{"formula": "CuAu6Al", "sg": "I4/mmm", "xc": "DFT (r2SCAN)", "single-crystal elastic constant C11 [GPa]": 181, "single-crystal elastic constant C12 [GPa]": 136, "single-crystal elastic constant C13 [GPa]": 140, "single-crystal elastic constant C33 [GPa]": 167, "single-crystal elastic constant C44 [GPa]": 39.4, "single-crystal elastic constant C66 [GPa]": 32.4}